Calculated properties

Calculations on Hf3TaB4 (space group Pm) with r²SCAN yield an avg. Bader vol. (Hf) of 13.1 Å³, an avg. Bader vol. (Ta) of 15.2 Å³ and an avg. Bader vol. (B) of 11.2 Å³.